DFT results

Crystal; Case; Theory; Remark; Average Se nearest-neighbor distance [Å]; Displacement of the Se atom from its ideal lattice site [Å]; Average nearest-neighbor distance of the replaced atom in the undoped crystal [Å]
SiGe (F-43m) with a substitutional selenium concentration of 1.5×10²¹ cm⁻³ (6.25% of the germanium sublattice); long-range-ordered alloy, periodic impurities in the neutral charge state, lattice vectors from r2SCAN before doping, defect point group -43m; DFT (r2SCAN); not checked against measurements; 2.557; 0.00; 2.402